crystal & symmetry & system & theory & remark & result \\
\hline
cobalt cluster (3 atoms) on SiO$_2$ (α-cristobalite, (101) surface, 4.9 NH$_2$ per nm²) & - & lowest form found, unreacted with the surface & r²SCAN+rVV10 & this method missed its lab check; may include a change of the surface itself; the surface is metastable, as it has a lower form; the flat form isn't level & E$_b$/n relative to isolated adatoms (positive = attractive) 0.61 eV; binding energy per atom relative to free atoms (positive = bound) 2.13 eV \\
Al1 Ga1 Sb2 & #115 & interstitial Cu atom, an ordered alloy & HSE06 hybrid DFT & a lower state may be missing; this method missed its lab check & highest stable charge q 1 e; lowest value of q among the stable charge states 0.00 e \\
amorphous indium gallium oxide with an atomic In:Ga ratio of 1:5 & - & O atom (neighbours Ga at 1.94 Å (which has 5 O), Ga at 1.95 Å (5 O), In at 2.19 Å (6 O), In at 2.41 Å (5 O)), defect-free, quenched sample 1, 1 eV broadening, energy scale calibrated to ZnO's measured peak & r²SCAN with half a core hole & not checked against measurements; a learned potential made the glass & O K-edge absorption cross section at the 1st of 2 peaks 1.22 Mb; O K-edge XANES peak height (absolute cross section, 2nd of 2 peaks) 1.11 Mb \\
interstitial H in non-crystalline SnO$_2$ & - & 156-atom sample no. 3, Fermi level at the conduction band minimum, against ½H2 & HISS & a learned potential made the glass; the activation energy is too high, to judge by measurements on In-Ga-Zn oxides & E$_{form}$,min + E$_{mig}$ (long-range), charge +1 -0.19 eV \\
transfer of one chlorine atom from SiH$_2$Cl$_2$* to the surface, leaving SiH$_2$Cl*, on NiSi(111) (Ni/Si-terminated, 8.6 preadsorbed CO/nm²) & - & 1.16 nm² cell & r²SCAN+rVV10//rev-vdW-DF2 & the same calculation in rev-vdW-DF2 missed its lab check on clean surfaces' barriers; the barrier may be too high, as the path starts above the reactants' lowest state; the layer rearranges into a higher form than its reference, and a lower one may exist; the clean surface's value is doubtful; it binds differently on the clean surface & change in transition-state energy from the clean surface, with both energies relative to the gas 2.79 eV \\
reaction Hf(NH3)CpCl2* → HfCpCl2* + NH3* on Hf/N-terminated HfN(100) & - & - & optB88-vdW//rev-vdW-DF2 & this method puts whole depositions too far uphill & reaction energy for separately adsorbed reactants and products -0.66 eV \\
tantalum mononitride & #187 & cleavage through a sheet of interstitial O in the (10-10) plane, WC-type structure, 2.95 O per nm² or 1 per 4 primitive cells of the plane, neutral cell, cut between atomic planes 1.70 Å apart, with N outermost on one side and Ta on the other & r2SCAN meta-GGA & r2SCAN probably overstates the clean faces' magnetism & max. atomic magnetic moment (rigid opening displacement δ = 1.4 Å) 0.57 Bohr magnetons; max. atomic magnetic moment (rigid opening displacement δ = 2.2 Å) 0.65 Bohr magnetons; maximum atomic moment m$_{max}$ in the large-separation limit of rigid cleavage 0.61 Bohr magnetons \\
outward migration of F at the γ-TiAl(110) surface with Al termination & - & indices of the four-atom cell, the most weakly bound atom of an adsorbed layer of 4.4 F atoms/nm² (3 per cell), with the others left on the surface, from its most stable site 2.15 to 5 Å deep to that up to 2.15 Å deep & RPBE on rescaled rev-vdW-DF2 geometries & not checked against measurements; not the effective barrier, as the route passes a lower minimum that would trap the atom & saddle-point energy relative to the initial site, ZPE not included 0.36 eV \\
HCl-covered Si(111)-(2×2) adatom–rest-atom reconstruction (0.7 HCl per nm², starting from the bare surface) & - & 1.53 nm² cell & r²SCAN+rVV10 & a rebuilt layer, which a real surface needn't reach & broken back-bond count per simulation cell 6 \\
tetragonal (P42/nmc) HfO2 with Sc on 6.25% of the cation sites and V on 6.25% of the cation sites & - & stress-free, one quasi-random Hf28Sc2V2O64 cell & DFT-LDA & not checked against measurements; the tetragonal cell is distorted, and is tetragonal only on average & shortest cell edge in the pseudocubic setting 5.000 Å; intermediate pseudocubic lattice constant 5.014 Å; maximum pseudocubic lattice parameter 5.107 Å \\
amorphous indium zinc oxide with an atomic In:Zn ratio of 5:1 & - & O atom (bonded to 3 In and 1 Zn; 3.98 Å from the defect) (the lower in coupling of 2 such) at interstitial H (charge +1; as a hydroxyl; nearest metals In at 2.6 Å, In at 2.7 Å, In at 2.7 Å, In at 2.8 Å and In at 2.8 Å) & HSE06 on r²SCAN geometries & such values missed their lab check; a learned potential made the glass & electric quadrupole coupling constant C_Q of the O-17 nucleus 2.52 MHz \\
amorphous multicomponent oxide with In, Ga and Zn cations in a mole ratio of 1:4:1 & - & O atom (bonded to 2 In and 2 Ga; 3.86 Å from the defect) at interstitial H (charge -1; as H on metal; nearest metals In at 1.8 Å, Ga at 2.2 Å, Ga at 2.5 Å, Ga at 2.7 Å and In at 2.8 Å) & r2SCAN meta-GGA & such values missed their lab check; a learned potential made the glass; usually not the lowest form at this charge; includes a lasting rearrangement of the glass & electric quadrupole coupling constant C_Q of the O-17 nucleus 4.28 MHz; quadrupole asymmetry parameter η 0.35 \\
Al2 As1 Sb1 & #115 & Sr incorporated on the Al sublattice, an ordered alloy, with the pure elements as reservoirs & rev-vdW-DF2 with HSE06 band edges & not converged with the cell's size; not checked against measurements & midgap formation energy 0.83 eV; energetically most favorable charge state, Fermi level halfway between VBM and CBM -1 e \\
m-hafnium dioxide & - & Ba incorporated on the Hf sublattice complexed with S incorporated on the O sublattice, charge -1, spin 1/2, on the O site with 3 Hf at a mean 2.08 Å, about C1 symmetry, nucleus: S with 2 O at 2.31 to 2.54 Å, 3 Hf at 2.45 to 2.71 Å and 1 Ba at 2.97 Å, part of the defect and with the most spin & HSE06 hybrid DFT & this charge is never the stable one; the isotropic part lacks core polarization & isotropic hyperfine parameter a for ³³S 33.3 MHz; b(³³S) [A∥ = a + 2b] 60.6 MHz \\
Rh(111)/Pca2_1-Hf$_{0.5}$Zr$_{0.5}$O$_2$(111)/Rh(111) junction in short circuit & - & 6 cation planes thick, ordered alloy, fcc Rh strained to fit the film, abrupt single-domain model, polarization counted from cubic fluorite, with 1/2 H added for each outermost cation at its top interface & r²SCAN+rVV10 & not checked against measurements; such voltages were far off in lab checks, mostly with the wrong sign & top-minus-bottom electron barrier asymmetry at D = 0, expressed as a voltage 0.03 V \\
Hf$_{0.5}$Zr$_{0.5}$O$_2$:(Sc,H) in the polar Pca2₁ phase, 6.25% cation-site Sc and 3.12% anion-site H & - & stress-free, one quasi-random Hf15Zr15Sc2O62H2 cell, uniform polarization reversal with the polar and spacer layers swapping roles & DFT (PBEsol) & not checked against measurements; another path to the same state is lower & energy barrier for polarization reversal 106.8 meV per formula unit \\